Computed values

| compound | space group | system | method | result |
|---|---|---|---|---|
| tetragonal Co3CuAl2 | P4mm | -1.5% biaxial strain in the (001) plane | LDA | density of states within about 0.2 eV of the Fermi level 0.758 states/eV per atom; spin polarisation near the Fermi level -35.52 %; largest spin moment on one atom 1.227 μB |
| SnSiGe2 | Fmm2 | +4.5% biaxial strain in the (010) plane | WC | density of states within about 0.2 eV of the Fermi level 0.098 states/eV per atom |
| tetragonal LaRhAu2 | I4/mmm | - | LDA | density of states within about 0.2 eV of the Fermi level 0.195 states/eV per atom; mean Fermi velocity 6.546 10⁵ m/s |
| tetragonal VMnGa | I4mm | - | LAK | density of states within about 0.2 eV of the Fermi level 0.892 states/eV per atom; mean Fermi velocity 2.617 10⁵ m/s |
| hexagonal Ni3Ge | P63/mmc | - | LDA | density of states within about 0.2 eV of the Fermi level 0.671 states/eV per atom |
| tetragonal Au5Cu3 | P4/mmm | - | PBEsol | density of states within about 0.2 eV of the Fermi level 0.306 states/eV per atom |
| trigonal Sn2In2STe4 | P-3m1 | - | HSE06 | density of states within about 0.2 eV of the Fermi level 0.030 states/eV per atom |
| tetragonal V8Au | I4/mmm | +2% biaxial strain in the (001) plane | LDA | density of states within about 0.2 eV of the Fermi level 1.070 states/eV per atom |